{"formula": "wurtzite gallium mononitride", "sg": "P6₃mc", "case": "In-Mn pair (In_Ga–Mn_Ga), charge -1, spin 5/2, about Cs symmetry, nucleus: Ga with 4 N at 1.90 to 1.97 Å, 3.17 Å from the atom with the most spin", "xc": "PBEsol on HSE06 geometries", "quadrupole coupling eQVzz/h of ⁶⁹Ga [MHz]": -12.3, "net spin on the atom (in its Voronoi cell) [electrons]": 0.010}
{"formula": "beta-gallia", "sg": "C2/m", "case": "Ag incorporated on the Ga sublattice, charge 0, spin 1, on the Ga site with 6 O at a mean 2.00 Å, about Cs symmetry, nucleus: Ga with 6 O at 1.93 to 2.06 Å, 3.08 Å from the atom with the most spin, mean of 2 alike", "xc": "r2SCAN on HSE06 geometries", "quadrupole coupling eQVzz/h of ⁶⁹Ga [MHz]": -5.24, "net spin on the atom (in its Voronoi cell) [electrons]": -0.002}
{"formula": "indium gallium zinc oxide", "sg": "P2/m", "case": "N-N pair (N_O–N_O), Ga and Zn ordered in rows, charge +1, spin 1/2, on the O site with 2 Ga and 2 Zn at a mean 1.99 Å and the O site with 2 Ga and 2 Zn at a mean 1.99 Å, about C2h symmetry, nucleus: Ga with 5 O at 1.88 to 2.16 Å, 3.55 Å from the atom with the most spin, mean of 4 alike", "xc": "HSE06 hybrid DFT", "remark": "the sign means little, as η is near 1", "quadrupole coupling eQVzz/h of ⁶⁹Ga [MHz]": -8.59, "field-gradient asymmetry η": 0.96}